{"formula": "NiAu2Ga", "sg": "Pmmm", "xc": "r²SCAN+rVV10", "mean atomic volume [Å^3/atom]": 14.9}